Simulation summary

HSE predicts that the O8Pb2TeU(001) surface in P2_1/c (O termination above Pb, from the bulk band edges) has an ionization energy of 6.60 eV.
r²SCAN+rVV10 gives the (101) facet of orthorhombic BiLiSr in Pnma (outermost layer Bi, subsurface 2 Sr) an empty surface states below conduction bottom of 0.27 eV and a tensile surface stress averaged over directions of 0.2 N/m.